Calculated properties

| Crystal | Space group | System | Method | Remark | Result |
|---|---|---|---|---|---|
| Ge₂O₆Sn | C2, No. 5 | - | DFT-PBE | doubtful | direction-averaged hole mass mh (harmonic mean) 5.012 m_0 |
| diindium pentatelluride | I4/m, No. 87 | - | PBE+D3(BJ)+SOC | doubtful: the k-points may have missed a band edge, or a crossing of bands | calculated band gap 0.77 eV |
| GeN₈Si₂Sn₃ | Pm, No. 6 | +2% uniaxial deformation along [001] | DFT-PBE | - | lattice parameter along the a axis 8.174 Å; b 3.193 Å; lattice parameter c 8.510 Å; mass density 5.093 g/cc; average nearest-neighbour interatomic distance 1.859 Å; shortest Ge–X distance (X in the first shell) 1.838 Å |
| Ge3C | P-3m1 | - | GFN1-xTB (tight binding) | without LO-TO splitting | highest phonon wavenumber at q = 0 (without LO–TO splitting) 674 cm-1 |